Calculated properties

When a complex of O-site N and Hf-site Sr in monoclinic HfO2 (charge +2, spin 1/2, on the O site with 3 Hf at a mean 2.08 Å, about C1 symmetry, nucleus: Sr with 7 O at 2.27 to 3.03 Å and 1 N at 2.99 Å, part of the defect, 2.99 Å from the atom with the most spin) is calculated with r2SCAN on HSE06 geometries (remark: the isotropic part lacks core polarization), the isotropic ⁸⁷Sr hyperfine coupling a is 0.49 MHz and the axial ⁸⁷Sr hyperfine coupling b (A∥ = a + 2b) is -0.11 MHz.